1. α-cristobalite SiO2(101) with 4.9 Q³ silanols/nm², Hf atom (in C6H18HfN3OZn; bonded to O and 3 N) of the adsorbed product of the step Zn-O-H* + Hf(NMe2)4 → Zn-O-Hf(NMe2)3* + HNMe2 (earlier: ZnMe2 binds at O-H and loses Me as CH4, then H2O replaces the grafted group's Me with OH, releasing CH4), coverage 0.61 per nm²: r²SCAN+rVV10 (remark: the product may have lower forms) internuclear distance of the hafnium-oxygen bond 1.89 angstrom, Hf-N bond length (min) 2.02 angstrom, longest Hf-N bond distance 2.17 angstrom, height above the topmost non-hydrogen atom of the adsorbate-free surface 3.0 angstrom